r2SCAN+rVV10 predicts that YMgAlSe4 (Imma) has an energy separation between the two highest valence bands of 0.00 eV.

r2SCAN+U shifted to the HSE06 gap gives graftonite-type Mn$_{3}$O$_{8}$P$_{2}$ a direct optical absorption onset E$_{onset}$ at 1 μm⁻¹ of 5.53 eV, a calculated absorption threshold measured from the band-gap energy of 1.25 eV, a direct optical absorption onset E$_{onset}$ at 10 μm⁻¹ of 6.94 eV, an α$_{dir}$(589 nm) of 0.00 per μm and an ideal PCE at 0.5 μm absorber thickness (direct transitions only) of 0.0 %.

r2SCAN meta-GGA gives tetragonal Mn-Co compound Mn$_{3}$Co (I4/mmm) a mean Bader atomic volume of manganese of 12.6 Å³ and a mean Bader atomic volume of cobalt of 14.0 Å³.

r2SCAN meta-GGA gives tetragonal Ba$_{3}$O$_{5}$TeYb$_{2}$ (P4/mmm) a net spin moment of 0.00 μ_B/atom.

r2SCAN meta-GGA predicts that K2LiTaO4 (I-4) has a V/N of 16.3 Å^3/atom.

r2SCAN meta-GGA predicts that tetragonal O$_{5}$Se$_{2}$Ti$_{2}$Y$_{2}$ (I4/mmm) has a mean Bader atomic volume of yttrium of 13.1 Å³, a mean Bader atomic volume of titanium of 7.4 Å³, a mean Bader atomic volume of oxygen of 14.7 Å³ and a mean Bader atomic volume of selenium of 28.4 Å³.

r2SCAN meta-GGA predicts that orthorhombic Y$_{2}$Fe$_{3}$Rh$_{2}$B$_{4}$ (yttrium iron rhodium boride) (Fmmm) has a mean Bader atomic volume of yttrium of 13.9 Å³, a mean Bader atomic volume of iron of 11.8 Å³, a mean Bader atomic volume of rhodium of 16.2 Å³ and a mean Bader atomic volume of boron of 9.9 Å³.

r2SCAN meta-GGA gives Pt2ZrIn (Pmmn) a ρλ along the worst axis of 22.3 ×10⁻¹⁶ Ω m².